[r2SCAN+rVV10] polar o-phase (Pca21) Hf0.5Zr0.5O2 (111) layer between two grounded Ir (111) contacts, 6 cation planes thick, ordered alloy, fcc Ir strained to fit the film, abrupt single-domain model, polarization counted from cubic fluorite, with 1/2 O added for each outermost cation at its top interface, polarized away from the top interface, at the interface that the polarization points away from (remark: not checked against measurements): density of atomic contacts across the interface between film-side Zr and electrode-side Ir = 6.6 per nm², d_min(Zr_film–Ir_electrode) = 3.62 angstrom, average Zr(film)–Ir(electrode) contact distance = 3.65 angstrom